Computed values

dissociation of an isolated SiHBrI molecule into SiBrI and H⁻ upon capture of a free electron by PBE0-D3(BJ)//ωB97X-D3(BJ) (remark: not checked against measurements) → thermochemical reaction threshold ΔE(0 K) 1.54 eV
the gas-phase dissociative ionization e⁻ + GeMe2(NH2)2 → GeMe(NH2)2⁺ + CH3 + 2 e⁻ by B2GP-PLYP-D3(BJ)//ωB97X-D3(BJ) (remark: not checked against measurements) → thermochemical reaction threshold ΔE(0 K) 9.12 eV
gas-phase ion-pair formation e⁻ + ZnMe(tBu) → ZnMe⁻ + tBu⁺ + e⁻ by B2GP-PLYP-D3(BJ)//ωB97X-D3(BJ) (remark: not checked against measurements) → thermochemical reaction threshold ΔE(0 K) 8.48 eV
dissociative electron attachment to gas-phase Mo(CO)4(OH2) producing Mo(CO)3(OH2)⁻ and CO by PBE0-D3(BJ)//ωB97X-D3(BJ) (remark: not checked against measurements) → thermochemical reaction threshold ΔE(0 K) 0.67 eV